Computed values

r²SCAN ΔSCF run on baddeleyite-type hafnium dioxide, Al–Ba defect pair (Al_Hf–Ba_Hf), charge -3, atom: Al with 5 O at 1.78 to 2.01 Å, part of the defect (remark: such values missed their lab check, which had only other elements) finished: Al 2p core-level binding energy shift relative to substitutional Al on the Hf site in charge state -1 = -0.83 eV, initial-state component of the Al 2p XPS chemical shift, referenced to aluminum substituting for hafnium in the -1 charge state = -0.86 eV, final-state contribution to the Al 2p core-level shift relative to Al on the Hf site in charge state -1 = 0.03 eV
HSE06 ΔSCF run on Al2O3/Al0.25Ga0.75N(0001) interface, Al atom (bonded to 4 N at 1.89 to 1.92 Å; 3.7 Å from the defect's centre; 4.1 Å into the Al0.25Ga0.75N from the interface at the N face (000-1) of Al0.25Ga0.75N) at interstitial H (charge +1; 5.4 Å into the Al0.25Ga0.75N from the interface at the N face (000-1) of Al0.25Ga0.75N) in a stack (remark: atoms' shifts narrowly missed their lab check; one small model of the interface; the glass has partly ordered; the frozen core made Al's shifts 12% off in test molecules) finished: Al 2p core-level shift relative to the same atom in the defect-free structure = 0.41 eV
r²SCAN ΔSCF on HSE06 geometries run on amorphous Al2O3 on amorphous InGaZn4O7, Al atom (bonded to 4 O at 1.69 to 1.95 Å; 3.2 Å from the defect's centre; 0.3 Å into the amorphous InGaZn4O7 from the interface) at an O vacancy (charge 0; 1.0 Å into the amorphous InGaZn4O7 from the interface) in a stack (remark: atoms' shifts narrowly missed their lab check; one small model of the interface; includes a wider rearrangement of the stack; atoms move off their sites; the frozen core made Al's shifts 12% off in test molecules; includes this model's interface dipole) finished: Al 2p BE shift (reference: mean peak position inside the amorphous Al2O3, defect absent) = 0.20 eV
HSE06 ΔSCF run on Al2SiO5/GaN(0001) interface, Al atom (bonded to 5 O at 1.75 to 1.96 Å; bonded to the added O; 2.8 Å into the amorphous Al2SiO5 from the interface at the Ga face (0001) of GaN) at a Ga dangling bond (backed by three N) with added OH (charge 0; 0.2 Å into the amorphous Al2SiO5 from the interface at the Ga face (0001) of GaN) in a stack (remark: atoms' shifts narrowly missed their lab check; one small model of the interface; the frozen core made Al's shifts 12% off in test molecules) finished: Al 2p BE shift (reference: mean peak position inside the amorphous Al2SiO5, defect absent) = -0.81 eV
HSE06 ΔSCF run on Si3N4 on the polar faces of Al0.25Ga0.75N, Al atom (bonded to 1 H at 1.75 Å and 4 N at 1.93 to 2.00 Å; bonded to the added H; 3.2 Å into the Al0.25Ga0.75N from the interface at the metal face (0001) of Al0.25Ga0.75N) at interstitial H (charge -1; 2.6 Å into the Al0.25Ga0.75N from the interface at the metal face (0001) of Al0.25Ga0.75N) in a stack (remark: atoms' shifts narrowly missed their lab check; one small model of the interface; the frozen core made Al's shifts 12% off in test molecules) finished: Al 2p core-level shift (CLS) from the mean binding energy inside the Al0.25Ga0.75N in the absence of the defect = -0.77 eV
r²SCAN ΔSCF on HSE06 geometries run on amorphous Al2O3 on amorphous In3GaZn2O8, Al atom (bonded to 5 O at 1.79 to 1.94 Å; 2.3 Å from the defect's centre; 5.5 Å into the amorphous Al2O3 from the other interface) at an O vacancy (charge 0; 4.2 Å into the amorphous Al2O3 from the interface) in a stack (remark: atoms' shifts narrowly missed their lab check; one small model of the interface; the frozen core made Al's shifts 12% off in test molecules) finished: Al 2p BE shift (reference: mean peak position inside the amorphous Al2O3, defect absent) = -0.02 eV
r²SCAN ΔSCF on HSE06 geometries run on amorphous Al2O3 on amorphous InGaZnO4, Al atom (bonded to 4 O at 1.78 to 1.86 Å and 1 Cl at 2.49 Å; bonded to the added Cl; at the interface) at an O vacancy with added 2 Cl (charge +2; 1.2 Å into the amorphous InGaZnO4 from the interface) in a stack (remark: atoms' shifts narrowly missed their lab check; one small model of the interface; includes a wider rearrangement of the stack; the frozen core made Al's shifts 12% off in test molecules) finished: Al 2p BE shift (reference: mean peak position inside the amorphous Al2O3, defect absent) = 0.79 eV
r²SCAN ΔSCF run on hexagonal gallium(III) nitride, Al–Li defect pair (Al_Ga–Li_i), charge +1, atom: Al with 4 N at 1.89 to 1.92 Å, part of the defect (remark: such values missed their lab check, which had only other elements) finished: Al 2p core-level binding energy shift relative to substitutional Al on the Ga site in charge state 0 = 0.44 eV, initial-state component of the Al 2p XPS chemical shift, referenced to aluminum substituting for gallium in the 0 charge state = 0.43 eV, final-state contribution to the Al 2p core-level shift relative to Al on the Ga site in charge state 0 = 0.01 eV
HSE06 ΔSCF on r²SCAN geometries run on α-aluminium oxide, Y–vacancy defect pair (Y_Al–V_O), charge 0, atom: Al with 5 O at 1.84 to 2.01 Å, 1.9 Å from the defect (remark: such values missed their lab check, which had only other elements) finished: Al 2p core-electron binding energy shift (ΔCEBE) relative to the pristine lattice = -0.83 eV
HSE06 ΔSCF on r²SCAN geometries run on wurtzite AlN in P63mc, Y on Al's site next to interstitial H, charge +1, atom: Al with 4 N at 1.85 to 1.98 Å, 2.1 Å from the defect (remark: such values missed their lab check, which had only other elements) finished: Al 2p core-electron binding energy shift (ΔCEBE) relative to the pristine lattice = 0.88 eV
HSE06 ΔSCF run on Al0.25Ga0.75N coherently grown on (0001)-oriented GaN, Al atom (bonded to 4 N at 1.87 to 1.91 Å; 2.3 Å from the defect's centre; 0.9 Å into the Al0.25Ga0.75N from the interface at the N face (000-1) of GaN) at interstitial H (charge +1; 2.3 Å into the Al0.25Ga0.75N from the interface at the N face (000-1) of GaN) in a stack (remark: atoms' shifts narrowly missed their lab check; one small model of the interface; the alloy is an ordered stand-in; the frozen core made Al's shifts 12% off in test molecules) finished: Al 2p core-level shift (CLS) from the mean binding energy inside the Al0.25Ga0.75N in the absence of the defect = 0.36 eV
LAK ΔSCF on r²SCAN geometries run on a-Al2O3 with Mo(110) top and bottom electrodes, Al atom (bonded to 4 O at 1.83 to 2.01 Å and 2 Mo at 2.80 to 3.14 Å; 2.4 Å into the amorphous Al2O3 from the electrode's outer plane) in a stack (remark: atoms' shifts narrowly missed their lab check; one small model of the interface; the stack has a lower, rebuilt form; the shift's zero is unsure by a few tenths of an eV; the frozen core made Al's shifts 12% off in test molecules) finished: ΔBE(Al 2p) vs. the mean in amorphous Al2O3 at 3–5.5 Å from the metal = -1.12 eV
r²SCAN ΔSCF on HSE06 geometries run on Al2O3 on the As-terminated In0.5Ga0.5As(001) surface, Al atom (bonded to 2 O at 1.78 to 1.82 Å, 1 F at 1.88 Å and 1 As at 2.45 Å; bonded to the added F; 1.1 Å into the amorphous Al2O3 from the interface) at an O vacancy with added F (charge +1; 0.9 Å into the amorphous Al2O3 from the interface) in a stack (remark: atoms' shifts narrowly missed their lab check; one small model of the interface; the alloy is an ordered stand-in; the frozen core made Al's shifts 12% off in test molecules) finished: Al 2p core-level shift relative to the same atom in the defect-free structure = 1.03 eV
HSE06 ΔSCF run on amorphous Al2O3 on β-Ga2O3(-201), Al atom (bonded to 4 O at 1.78 to 1.91 Å and 1 Al at 2.75 Å; 1.8 Å from the defect's centre; 4.0 Å into the amorphous Al2O3 from the interface) at an O vacancy (charge 0; 2.6 Å into the amorphous Al2O3 from the interface) in a stack (remark: atoms' shifts narrowly missed their lab check; one small model of the interface; the glass has partly ordered; the frozen core made Al's shifts 12% off in test molecules) finished: Al 2p core-level shift relative to the same atom in the defect-free structure = -0.27 eV
PBEsol ΔSCF on HSE06 geometries run on amorphous Al2O3/amorphous SiO2 heterostructure, Al atom (bonded to 3 O at 1.68 to 1.79 Å and 1 H at 1.69 Å; bonded to the added H; 1.2 Å into the amorphous Al2O3 from the interface) at an O vacancy with added H (charge +1; 1.1 Å into the amorphous Al2O3 from the interface) in a stack (remark: atoms' shifts narrowly missed their lab check; one small model of the interface; the frozen core made Al's shifts 12% off in test molecules) finished: Al 2p BE shift (reference: mean peak position inside the amorphous Al2O3, defect absent) = 0.79 eV, ΔE_init(Al 2p) relative to the mean binding energy inside defect-free a-Al2O3 = 0.84 eV, Al 2p binding energy shift arising from final-state effects, relative to the average line inside the amorphous Al2O3 in the absence of the defect = -0.05 eV
HSE06 ΔSCF run on a-Al2O3/bixbyite In2O3(001), Al atom (bonded to 4 O at 1.71 to 1.81 Å; 2.5 Å from the defect's centre; 0.7 Å into the amorphous Al2O3 from the interface) at an O vacancy (charge +2; 1.9 Å into the amorphous Al2O3 from the interface) in a stack (remark: atoms' shifts narrowly missed their lab check; one small model of the interface; includes a wider rearrangement of the stack; the frozen core made Al's shifts 12% off in test molecules) finished: Al 2p core-level shift relative to the same atom in the defect-free structure = 0.58 eV